Crystal & Symmetry & System & Functional & Remark & Result \\
\hline
TaN(001)–amorphous HfO$_{2}$–TaN(001) junction with O added at an areal density of 4.8 nm⁻² & - & Ta atom (bonded to 1 H at 1.78 Å, 2 O at 2.03 to 2.10 Å and 5 N at 2.25 to 2.44 Å; bonded to the added H; 0.5 Å outside the electrode's outer plane) at interstitial H (1.8 Å into the amorphous HfO2 from the electrode's outer plane) in a stack & PBEsol ΔSCF on r2SCAN geometries & atoms' shifts narrowly missed their lab check; one small model of the interface; the stack has a lower, rebuilt form & Ta 4f core-level shift (CLS) referenced to the same atom in the defect-free cell -0.10 eV; Ta 4f binding-energy shift excluding final-state screening, vs. the same atom with no defect -0.18 eV; final-state term of ΔE$_{B}$(Ta 4f) relative to the same atom in the defect-free model 0.08 eV \\
the reaction HI* → H* + I* on Rh(111) precovered with 11.9 F per nm² & - & 1.01 nm² cell & harmonic transition-state theory on RPBE//rev-vdW-DF2 & any barrier to entering the layer is left out; no saddle, as the path falls straight to the products & log10 of the unblocked reaction probability per gas-surface encounter at 300 °C (no blocking by the layer) -9.2 \\
breaking of the germanium–germanium bond in GeH(GeH$_{3}$)$_{2}$-GeH$_{3}$ (a molecular model of germanium) by the HF$_{2}$⁻ anion with the NH$_{4}$⁺ cation in water & - & 3 additional explicit water molecules, 1 M preassociated etchant, direct pathway without adduct formation & LC-ωPBE-D3(BJ)/SMD//B3LYP-D4 & this method missed its lab check; rough, as its top isn't a saddle; ωB97M-V's barriers for Ge and SiGe are far above those from measured etch rates & Gibbs free energy barrier at 25 °C (largest rise from the reactants or any preceding minimum) 174.5 kJ mol⁻¹; log₁₀(k$_{TST}$/s⁻¹) per bond (25 °C, [preassociated etchant] = 1 M) -17.8 \\
CuAu-type In$_{0.5}$Ga$_{0.5}$As & - & C$_{\mathrm{As}}$–C$_{\mathrm{As}}$ complex, In and Ga in alternate (001) planes (the real alloy is mostly random), charge +2, C1 symmetry, local vibrational mode: the 4th highest of 4 found about its light atoms & r²SCAN & may lie within the host's longitudinal optical band & E$_{kin}$(atom)/E$_{kin}$(mode) for the other of the two C atoms in the defect 0.30; fractional contribution to the mode kinetic energy from a Ga neighbour 2.01 Å away from the C of the defect 0.15; fraction of the mode's kinetic energy on a nearby Ga atom 0.13; modal KE fraction (nearby As, higher value of 2) 0.07; normalised kinetic energy distribution (KED) weight of the As atom contributing less to the mode out of 2 nearby 0.06; fractional contribution of one of the defect's two carbon atoms to the kinetic energy of the mode 0.06 \\
AlN in the NaCl (B1) structure containing 8.33% indium and 8.33% yttrium on the metal sites & - & fully relaxed, single Al$_{40}$In$_{4}$Y$_{4}$N$_{48}$ SQS & DFT-LDA & not checked against measurements & cell parameter a 4.165 Å \\
polar orthorhombic (Pca21) Hf$_{0.5}$Zr$_{0.5}$O$_{2}$ with Ba on 6.25% of the cation sites and compensating vacancies on 3.12% of the O sites & - & epitaxially strained to the (001) plane of the polar phase at -2% biaxial strain, in its own lowest-energy orientation, single Hf$_{15}$Zr$_{15}$Ba$_{2}$O$_{62}$ SQS & HSE06 on r2SCAN+rVV10 geometries & not checked against measurements & offset of the highest occupied level from that of the polar Pca2_1 film, aligned at the anions -0.08 eV; conduction band minimum relative to that of the polar Pca21 film (aligned at the anions) -0.09 eV \\
Mo(N(CH$_{3}$)$_{2}$)4* -> Mo(CH$_{3}$NCH$_{2}$)(N(CH$_{3}$)$_{2}$)3* + H* on Mo(321) with 6.6×10¹⁴ CO cm⁻² preadsorbed & - & lateral cell area: 1.67 nm² & rev-vdW-DF2 & - & TS C···H distance (bond cleavage) 1.57 Å; rigid-slab imaginary frequency at the first-order saddle point, given as a positive number 917 cm^-1; transition-state net Bader charge of the adsorbate -0.22 e; ΔE$_{ZPE}$‡ for the forward reaction -0.16 eV \\
W(CO)$_{6}$ adsorbate on the clean (110) face of rutile-structured TiO$_{2}$ & - & 0.87 intact molecules per nm² & HSE06-D3//r2SCAN+rVV10 & not checked against measurements; depends on the slab's thickness & adsorption energy E$_{ads}$ (negative = exothermic) -1.09 eV \\
diffusion of subsurface N toward the Nb(110) surface & - & areal density 1.6 N atoms/nm², from the strongest binding site no more than 2.15 Å below the surface to the strongest one on it & rev-vdW-DF2 & this method missed its lab check & effective barrier for the overall process, ZPE not included 0.86 eV; ΔE$_{ZPE}$ (transition state minus initial state) -0.03 eV; attempt frequency at 300 °C 8.8e+12 s⁻¹ \\
pristine Ir(111) & - & band of the symmetric C-H stretch of CH3 bonded to Pt (3 modes per cell) at the reacting site after the step Pt(MeCp)Me3 → C9H15Pt* + H* (Pt(MeCp)Me3 dissociates at a C-H bond of the ring's methyl), A$_{cell}$ = 1.0 nm² & r2SCAN+rVV10 & such values missed their lab check in r2SCAN+rVV10; the product may have lower forms & ω$_{harm}$ (lowest mode of the band) 2999 cm^-1; harmonic vibrational frequency of the band's highest mode 3018 cm^-1 \\
Pb at the coincidence boundary between Mo (001) and TiN (001) & - & one solute per 0.79 nm² of interface, lattice-matched at 8:9 surface cells with a 45° twist, mismatch strain of -0.7% and -0.7% taken up by TiN & r²SCAN & not checked against measurements; an idealized interface, with no sites tried inside the TiN & segregation energy at the most stable site, relative to a substitutional site in bulk Mo (negative = favorable segregation) -1.87 eV \\
initially bare Ru(0001), after adsorbing 5.3 I per nm² & - & 0.76 nm² cell & r2SCAN+rVV10 & - & mean q$_{Bader}$ of added I (fcc hollow, bonded to 3 Ru) -0.23 e; average I-Ru bond length for added I at an fcc hollow site bonded to 3 Ru 2.740 Å \\
amorphous Ga-Zn oxide (Ga:Zn = 2:1) & - & O atom (neighbours Ga at 1.89 Å (which has 5 O), Zn at 1.91 Å (4 O), Ga at 1.92 Å (5 O); 3.2 Å from the defect) at interstitial H (charge -1; as H on metal; nearest metals Ga at 1.6 Å, Zn at 1.8 Å, Ga at 3.0 Å, Ga at 3.1 Å and Ga at 3.2 Å) & r²SCAN & not checked against measurements; a learned potential made the glass; usually not the lowest form at this charge; includes a lasting rearrangement of the glass; without the cell's charged background, about 0.2 eV higher per unit of positive charge; with the core hole its sign may differ & O 1s XPS binding energy shift (initial-state approximation) referenced to the mean of all O sites in the defect-free film -0.54 eV; initial-state O 1s core-level shift (CLS) from the same atom's binding energy in the pristine structure -0.79 eV \\
a-InGaZnO (In:Ga:Zn = 1:4:1) & - & O atom (neighbours Zn at 1.93 Å (which has 5 O), Zn at 1.95 Å (4 O), Ga at 2.05 Å (5 O), In at 2.47 Å (4 O); 3.47 Å from the defect) at an O vacancy (charge 0; the missing O was bonded to 1 In, 1 Ga and 1 Zn; nearest metals Ga at 1.5 Å, In at 1.8 Å, Zn at 2.5 Å, Ga at 3.3 Å and Ga at 3.5 Å) & r2SCAN with a full core hole & such values missed their lab check; a learned potential made the glass & ΔE$_{onset}$ (O K-edge XAS, relative to the same atom without the defect) -0.41 eV; O K-edge XAS centroid shift vs. the same atom in the defect-free structure 0.06 eV \\
a-InGaZnO (In:Ga:Zn = 1:3:6) & - & Zn atom (bonded to 4 O; 3.81 Å from the defect) at interstitial H (charge -1; as H on metal; nearest metals Zn at 1.7 Å, Zn at 1.7 Å, Ga at 2.9 Å, Zn at 3.1 Å and Ga at 3.4 Å) & LAK on r2SCAN geometries & such values missed their lab check; a learned potential made the glass; usually not the lowest form at this charge & electric quadrupole interaction constant C_Q(⁶⁷Zn) -18.7 MHz \\
α-cristobalite SiO2(101) with 4.9 single silanols per nm² & - & C atom (in a molecule with no bond to the surface; bonded to 3 H and C; one of 2 alike) of intact adsorbed iPrOH, coverage 0.61 per nm² & PBEsol ΔSCF on r2SCAN+rVV10 geometries & not checked against measurements & core-level C 1s binding-energy shift relative to C bonded to 3 H and C in gaseous iPrOH, a mean over 2 such atoms 0.02 eV \\
wurtzite AlN & P6$_{3}$mc & Si$_{\mathrm{Al}}$–Ti$_{\mathrm{Al}}$ complex, most stable geometry for each charge state & DD-r2SCAN & not checked against measurements & ΔV$_{rel}$ (q = -1, E$_{F}$ = E$_{V}$) 5.7 Å3; ΔV$_{rel}$ (q = -1, E$_{F}$ = E$_{C}$) -1.3 Å3; gradient of formation energy against tensile biaxial strain, (001) plane, charge -1, p-type limit (E$_{F}$ at VBM) -287 meV/%; lowest slope of formation energy vs. tensile strain among defect orientations, uniaxial stress along [100], charge -1, Fermi level at the valence band maximum -117 meV/%; upper limit over orientations of the formation energy vs. tensile strain slope, uniaxial stress along [100], charge -1, Fermi energy at the valence band edge -84 meV/% \\
gaseous Si(NMe2)3(NEtMe) & - & name: tris(dimethylamino)(ethylmethylamino)silane & G0W0@ωB97X-D3(BJ)//ωB97X-D3(BJ) & - & vertical ionization energy from occupied level 1 (counted from the HOMO, degenerate levels as one) 8.0 eV; vertical ionization energy from occupied level 2 (counted from the HOMO, degenerate levels as one) 8.4 eV; vertical ionization energy from occupied level 3 (counted from the HOMO, degenerate levels as one) 8.6 eV; vertical ionization energy from occupied level 4 (counted from the HOMO, degenerate levels as one) 11.7 eV; vertical ionization energy from occupied level 5 (counted from the HOMO, degenerate levels as one) 12.0 eV; vertical ionization energy from occupied level 6 (counted from the HOMO, degenerate levels as one) 12.2 eV \\
bare Cu(111) surface & - & intact adsorbed SiH3(NEt2), adsorbed at a surface density of 1.14 × 10¹⁴ per cm² & r2SCAN on r2SCAN+rVV10 geometries & - & work function with the adsorbate present 3.66 eV \\
bixbyite In$_{2}$O$_{3}$ & Ia-3 & N$_{\mathrm{i}}$, in the q = +3 charge state & HSE & rough, as an atom is too loosely held to be harmonic & on-site IFC of N (softest axis) 9.0 eV/Å²; on-site IFC of N (intermediate axis) 57.7 eV/Å²; on-site force constant of N along the stiffest direction 60.7 eV/Å² \\
HfSiO4 & I41/amd & Al on Si's site next to a vacancy of O, charge 0, spin 1/2, about Cs symmetry, nucleus: Hf with 7 O at 2.06 to 2.21 Å, 3.05 Å from the atom with the most spin & HSE & the isotropic part lacks core polarization & ¹⁷⁷Hf HFC principal value A$_{ii}$ (lowest in magnitude) 5.26 MHz; ¹⁷⁷Hf A-tensor eigenvalue of intermediate magnitude 6.83 MHz; principal component of A(¹⁷⁷Hf) with the largest absolute value 19.4 MHz \\
H$_{3}$PO$_{4}$-promoted aqueous Ge-Ge hydrolysis in germanium modeled as the GeH(GeH$_{3}$)(OH)-GeH$_{3}$ cluster & - & 3 extra explicit H2O, [etchant] = 1 M, direct route, no adduct & ωB97M-V/C-PCM//B3LYP-D4 & this method missed its lab check & Gibbs free energy of the reactant complex relative to the separated reactants at 25 °C 32.5 kJ mol⁻¹; G$_{TS1}$ − ΣG(isolated reactants) at 25 °C (forming Ge–O and breaking Ge–Ge with H transfer) 159.8 kJ mol⁻¹; free energy at 25 °C of the bond-cleaved intermediate with a new group on the centre, relative to the isolated reactants 165.6 kJ mol⁻¹; ΔG of the product complex vs. separated reactants (25 °C) 26.9 kJ mol⁻¹ \\
alpha-Al$_{2}$O$_{3}$ & R-3c & Cl$_{\mathrm{O}}$–Mg$_{\mathrm{Al}}$ complex, charge +1, spin 1/2, about C1 symmetry, nucleus: Al with 6 O at 1.86 to 1.96 Å, 1.96 Å from the atom with the most spin & HSE & this charge is never the stable one; the isotropic part lacks core polarization & aluminum-27 A-tensor principal value closest to zero -12.0 MHz; ²⁷Al principal hyperfine constant A$_{ii}$ (middle in magnitude) -14.6 MHz; ²⁷Al principal hyperfine constant A$_{ii}$ (largest in magnitude) -14.7 MHz \\
the gas-phase dissociative electron attachment e⁻ + PH2(hmds) → PH(hmds) + H⁻ & - & hmds: bis(trimethylsilyl)amido & B2GP-PLYP-D3(BJ)//ωB97X-D3(BJ) & not checked against measurements & 0 K thermochemical threshold energy 2.57 eV \\
β-Ga2O3 & C2/m & Ca on Ga's site next to a vacancy of Ga, on the Ga site with 4 O neighbours at a mean 1.84 Å and the Ga site with 6 O neighbours at a mean 2.00 Å, net spin 2 μB at charge 0 and 1 μB at charge -1 & DD-r2SCAN + one-dimensional multiphonon theory with HSE06 coupling & the same atoms are lower as another defect; from an extrapolated curve; such values missed their lab check badly, and real capture can be far faster & electron capture cross section by direct multiphonon emission at room temperature for the defect in charge state 0 3.6e-22 cm² \\
(110) surface of diamond covered with hydrogen except at the reaction site & - & reaction C2H4(g) → C2H4* (addition to dangling bonds; one C atom bonds to each site) at two top atoms that face each other across a trough (bare C and bare C), lateral cell area of 1.07 nm² & transition-state theory on HSE06-D3(BJ)//r2SCAN+rVV10 & r2SCAN+rVV10 missed its lab check on barriers & log10(rate/s⁻¹) per free site from the gas at 1 Torr, 700 °C 0.6; log10(rate/s⁻¹) per free site from the gas at 1 Torr, 900 °C 1.0; log10(rate/s⁻¹) per free site from the gas at 1 Torr, 1100 °C 1.2 \\
reaction TiCl$_{4}$* → TiCl$_{3}$* + Cl* on Al-terminated Al$_{3}$Ti(110) precovered with 7.1 CH$_{3}$ per nm² & - & lateral cell area: 1.4 nm² & harmonic transition-state theory on r2SCAN+rVV10//rev-vdW-DF2 & the same calculation in rev-vdW-DF2 missed its lab check on clean surfaces' barriers; the layer has a lower arrangement that the search missed; the surface itself rearranges; the layer rearranges into a higher form than its reference, and a lower one may exist; the search may have missed a lower arrangement of the layer; the layer is metastable; getting through the layer probably has a higher barrier; only an estimate, as no saddle converged; may be too fast, as any rise to the separated fragments isn't counted & decadic logarithm of the forward rate coefficient in s⁻¹ at 200 °C 9.5; decadic logarithm of the forward rate coefficient in s⁻¹ at 300 °C 9.7; decadic logarithm of the forward rate coefficient in s⁻¹ at 400 °C 9.8; log10 of the unblocked reaction probability per gas-surface encounter at 300 °C (no blocking by the layer) -3.3 \\
bare Co(0001) surface & - & C atom (bonded to H, 2 C and Ru; one of 4 alike) of intact adsorbed tricarbonyl(1,3-cyclohexadiene)ruthenium, adsorbed at a surface density of 1.19 × 10¹⁴ per cm² & PBEsol ΔSCF on r2SCAN+rVV10 geometries & not checked against measurements & core-level C 1s binding-energy shift (relative to C bonded to H, 2 C and Ru in gaseous Ru(chd)(CO)3, a mean over 4 such atoms, after adding the adsorbate-free surface's work function) -1.41 eV \\
gas-phase protolysis Ru(C2H5)Cp(CO)2 + H2O2 → Ru(OOH)Cp(CO)2 + C2H6 & - & - & transition-state theory with Eckart tunneling on ωB97M-V//ωB97X-D3(BJ) & this method missed its lab check on rates & log10 of the high-pressure-limit rate constant (cm³ molecule⁻¹ s⁻¹) at 100 °C -36.0; log10 of the high-pressure-limit rate constant (cm³ molecule⁻¹ s⁻¹) at 200 °C -31.5; log10 of the high-pressure-limit rate constant (cm³ molecule⁻¹ s⁻¹) at 300 °C -28.5; log10 of the high-pressure-limit rate constant (cm³ molecule⁻¹ s⁻¹) at 400 °C -26.3 \\
cubic BAs & F-43m & interstitial Sn, in the lowest form on its migration path & GGA-PBEsol & not checked against measurements & minimum principal component of the elastic dipole tensor for q = 0 (positive = expansive) 22.0 eV; second-largest principal component of the elastic dipole tensor for charge state 0 (positive if the defect expands the lattice) 30.6 eV; elastic dipole tensor, max. principal value (q = 0, > 0 for expansion) 46.7 eV \\
anatase TiO$_{2}$ co-doped with 1 B on Ti and 1 F on O sites per 16 formula units & - & most favorable arrangement found, P1 symmetry, no external stress & r2SCAN+rVV10 & not checked against measurements & shortest lattice parameter 3.780 Å; second-longest lattice constant 3.787 Å; length of the longest cell axis 9.450 Å; cell volume divided by the number of formula units 33.81 Å3; maximum displacement from an ideal lattice site 1.11 Å \\
Si$_{2}$CN$_{4}$ & Aea2 & Rh$_{\mathrm{Si}}$ & DD-RSH-CAM & the carriers may be the host's own; a charge may not be stable; a further charge may be stable & most positive stable charge 3 e \\